First-principles data

BEEF-vdW on rev-vdW-DF2 geometries gives an ordered monolayer of the carboxylic acid C5H10O2 (R-COOH → RCOO* + ½ H2, R = butyl) on bare NiAl(110) (4.33 molecules per nm², 1 per cell) (remark: this kind of calculation missed its lab check; such changes were mostly too negative) a work function shift relative to the uncoated surface of -1.77 eV.
LAK on r²SCAN geometries predicts that a Ga atom (bonded to 4 O; 3.52 Å from the defect) at an O vacancy with one H 2.9 Å away (charge -1; as H on metal; the missing O was bonded to 3 Ga; the metals nearest to the vacant site are Ga at 1.3 Å, Ga at 1.6 Å, Ga at 2.6 Å, Ga at 3.5 Å and Ga at 3.5 Å) in am-Ga2O3 (remark: such values missed their lab check; a learned potential made the glass; metals trap two of the electrons) has a ⁷¹Ga quadrupole coupling constant (C_Q) of -21.2 MHz.